Simulation summary

Task: estimate the HSE06 result for a regular Si-Si bond with added NH near the interface of Si4O5N2 on Si(001) (0.1 Å into the amorphous Si4O5N2 from interface 2) (remark: one site in one model; a metastable level; a lower structure may be missing; this method missed its lab check).
Answer: defect level (+2/+1) above E_V of silicon 0.20 eV

Q: What does HSE06 give for a near-interfacial V_Si center in a Si2N2O-on-Si(001) stack (3.5 Å into the Si from interface 2, at a site bonded to 4 Si) (remark: one site in one model; a nearby site is lower; a lower state of another sort isn't counted; includes a wider rearrangement of the stack; its rebonding leaves an atom further out short of a bond; not converged with the cell's size; this method missed its lab check)?
A: The defect level (+1/0) above E_V of silicon is 0.47 eV, the (+1/0) charge transition level below the CBM of Si is 0.65 eV, the (+1/0) charge transition level above the a-Si2N2O VBM is 2.26 eV and the energy from the +1/0 transition level up to the amorphous Si2N2O CBM is 2.75 eV.

Q: What does TASK give for N on Si's site with added H near the SiO2/Si(001) interface, model 2 (8.3 Å into the Si from interface 1) (remark: one site in one model; one charge is only metastable; the passivant doesn't stay bonded at the defect; the same calculation in HSE06 missed its lab check)?
A: The defect level (+1/0) above E_V of silicon is -0.85 eV.

Task: estimate the TASK result for O_i in the interfacial region of HfO2 on Si(001) (0.9 Å into the Si from interface 2, the lower (001) face of Si against HfO2, bonded to 2 Si at charge 0, bonded to 2 Si at charge -2) (remark: one site in one model; one charge is only metastable; the defect moves or rebonds away from this site; the same calculation in HSE06 missed its lab check).
Answer: defect level (0/-2) above E_V of silicon 1.43 eV